atomic F on Si-terminated tetragonal WSi2(112) with 14.5 F per nm² preadsorbed, simulation cell of 1.24 nm² in the surface plane by rev-vdW-DF2 (remark: the surface itself rearranges; the layer rearranges into a lower form than its reference; may include a further rebuilding of the surface) -> minimum adsorbate–surface F–Si distance 1.58 angstrom